## B3 aluminum arsenide, carbon interstitial, atoms exchanged with reservoirs of the pure elements
r2SCAN with HSE06 band edges results
remark: a lower state may be missing; not checked against measurements
defect formation energy E^f for a mid-gap Fermi level: 4.45 eV
favored charge state for the Fermi level at the gap center: 0.00 e

## surface step CH3CH(CH3)N* + O* → CH3C(CH3)N* + OH* on the (111) face of nickel
RPBE//rev-vdW-DF2 results
activation energy relative to the separately adsorbed reactants: 1.33 eV

## a-InGaZnO4 model prepared by cooling at 270 K/ps, Ga atom (bonded to 4 O; 2.54 Å from the defect) at interstitial H (charge -1; as a hydroxyl; nearest metals Ga at 2.5 Å, Zn at 2.6 Å, Zn at 2.7 Å, In at 2.7 Å and Zn at 2.8 Å)
HSE06 on r2SCAN geometries results
remark: such values missed their lab check; a learned potential made the glass; it may ionize in a larger cell; metals trap two of the electrons, and in HSE06 such forms are almost never as stable as charge +1; includes a lasting rearrangement of the glass
⁷¹Ga quadrupole coupling constant (C_Q): 22.8 MHz

## bare TiN(100) slab, reaction RuO4 → RuO3* + O* at a full inhibitor layer of acetylacetone (enol) (bound by Hacac → C5H7O2* + ½ H2; 3.4 per nm²), less one molecule per cell,, slab cell with a surface area of 1.78 nm²
rev-vdW-DF2//r2SCAN+rVV10 results
remark: not checked against measurements; its electronic state is in doubt; other bonds change too
reaction energy from the separated reactants to the adsorbed products: -6.09 eV

## amorphous mixed oxide of indium, gallium and zinc in the atomic proportions 1:1:2, O atom (bonded to 2 In, 1 Ga and 1 Zn; 3.23 Å from the defect) at interstitial H (charge -1; as a hydroxyl; nearest metals Ga at 2.5 Å, In at 2.7 Å, Ga at 2.8 Å, In at 3.0 Å and Zn at 3.1 Å)
DFT (r2SCAN) results
remark: not checked against measurements; a learned potential made the glass; the structure isn't a minimum in HSE06; metals trap two of the electrons, and in HSE06 such forms are almost never as stable as charge +1; includes a lasting rearrangement of the glass; without the cell's charged background, about 0.2 eV higher per unit of positive charge; with the core hole its sign may differ
O 1s BE shift (initial state only) vs. mean O BE of the defect-free film: 0.51 eV
initial-state chemical shift of the O 1s XPS binding energy from the same atom's defect-free value: 0.26 eV

## 2H-molybdenum disulfide, potassium interstitial
r2SCAN+rVV10 results
potassium Bader net charge at a total defect charge of +1: 0.75 e

## Ru/Mo(110), single adatom at a close-packed step
transition-state theory on r2SCAN+rVV10 results
remark: this method missed its lab check on barriers; the slab's magnetism may be an artefact
step-down hop rate per path at 25 °C: 6.2e-11 s⁻¹
step-down hop rate per path at 100 °C: 2.2e-06 s⁻¹
step-down hop rate per path at 250 °C: 0.32 s⁻¹
step-down hop rate per path at 400 °C: 240 s⁻¹

## CHNH* → HCN* + H* on C49 TiSi2(021) (Si-terminated, a < c < b setting)
harmonic transition-state theory on r2SCAN+rVV10//rev-vdW-DF2 results
remark: the same calculation in rev-vdW-DF2 missed its lab check on barriers
200 °C forward rate constant, log10(k/s⁻¹): 4.8
300 °C forward rate constant, log10(k/s⁻¹): 6.2
400 °C forward rate constant, log10(k/s⁻¹): 7.2
log₁₀(k_−1/s⁻¹), reverse step, per site with θ = 1 for each reacting adsorbate, T = 300 °C: 3.8

## bare W(110) slab, (1,3-cyclohexadiene)(p-cymene)ruthenium adsorbed, slab cell with a surface area of 1.13 nm²
r2SCAN+rVV10 results
remark: crowded by its periodic images; the adsorbed molecule has a nearly broken bond
change in the surface-normal dipole moment per cell on adsorption, positive if its positive end is on the vacuum side: 1.10 e Å
Φ(with adsorbate) − Φ(without adsorbate): -1.77 eV
zero-point energy correction to the adsorption energy: -0.29 eV
ΔS_ads (harmonic, 250 °C, 1 bar): -236 J/(mol K)

## a-Si3N4 slab terminated by NH2 (4.3 nm⁻²) and NH (4.3 nm⁻²), reaction N-H* + Ru(EtCp)2 → N-Ru(EtCp)* + EtCpH (Ru(EtCp)2 = bis(ethylcyclopentadienyl)ruthenium) at a full inhibitor layer of butanoic acid (bound by nPrCOOH + NH2* → C4H7O2* + NH3; 4.3 per nm²), less one molecule per cell,, slab cell with a surface area of 1.16 nm²
ωB97M-V//r2SCAN+rVV10 results
remark: not checked against measurements; its edge-sharing tetrahedra may be unusually reactive; one patch of a glass that a learned potential made; the separated products may be too high; the slab has a lower form
energy of the separated products relative to the separated reactants: 2.42 eV

## amorphous mixed oxide of indium, gallium and zinc in the atomic proportions 5:1:3, In atom (bonded to 5 O; 2.68 Å from the defect) at interstitial H (charge +1; as a hydroxyl; nearest metals Zn at 2.2 Å, Ga at 2.5 Å, In at 2.7 Å, In at 2.7 Å and In at 2.7 Å)
LAK on r2SCAN geometries results
remark: such values missed their lab check, which had only other elements; a learned potential made the glass; the structure isn't a minimum in HSE06
indium-115 quadrupolar coupling C_Q: 104 MHz

## gas-phase dissociation InH2(NEtMe) → InH(NEtMe) + H
r2SCAN-D4//ωB97X-D3(BJ) results
remark: not checked against measurements
BDE at 0 K: 2.90 eV

## Rh (fcc) sigma-3 (112)[1-10] symmetric tilt grain boundary containing W, 1 solute atom per 0.71 nm²
DFT (r2SCAN) results
remark: only its sign was checked against measurements
solute-induced change in the work of separation per solute atom in the Rice-Wang model, lowest-energy site on either fracture surface (negative = embrittling): -0.30 eV
change in work of separation per unit area (solute at its most stable site on either fracture surface): -0.07 J m⁻²

## H-Si(100) surface (2×1, 1 H on each dimer atom), etch step (*Si)2(*SiH)Si(OCH3) + H2O(g) → (*Si)2Si(OCH3)(OH) + *SiH2 (H2O breaking the Si-Si dimer bond), 1.18 nm² slab model
HSE06-D3(BJ)//r2SCAN+rVV10 results
remark: not checked against measurements
initial-state adsorption energy Ead (negative for binding): -0.31 eV
product energy minus the sum of the isolated reactant energies: -0.90 eV

## La/Ga co-doped SrTiO3 perovskite (4 La replacing Sr and 4 Ga replacing Ti per 8 f.u.), P1, one SQS, σij = 0, pseudocubic frame with a ≤ b ≤ c
DFT (PBEsol) results
remark: not checked against measurements; omits the quantum motion that keeps real SrTiO3 non-polar; includes local shifts around the defects
site-averaged Ti polar displacement δa: 0.011 Å
average b-axis polar displacement of titanium atoms: 0.009 Å
mean Ti polar displacement ⟨uc⟩: 0.018 Å

## the aqueous cleavage of the Si-O bond of Si(OH)3-OH by F⁻, 3 further explicit waters, etchant at 1 mol/L, associative path
LC-ωPBE-D3(BJ)/SMD//B3LYP-D4 results
remark: this method missed its lab check
relative Gibbs energy of the pre-reactive complex (25 °C, separated reactants as zero): 14.7 kJ mol⁻¹
ΔG_TS1 relative to the sum of the isolated reactants (Si–F bond making, T = 25 °C): 46.6 kJ mol⁻¹
G(adduct intermediate) − G(separated reactants) at 25 °C: 37.2 kJ mol⁻¹
G_rel of the second TS (Si–O bond rupture with 2 H transfers, 25 °C, isolated reactants = 0): 82.8 kJ mol⁻¹
ΔGPC relative to isolated reactants (T = 25 °C): 32.2 kJ mol⁻¹